Computed values

| crystal | space group | theory | shear modulus [GPa] | Young's modulus [GPa] |
|---|---|---|---|---|
| tetragonal yttrium oxychloride | P4/nmm, No. 129 | DFT-r2SCAN | 37 | 96 |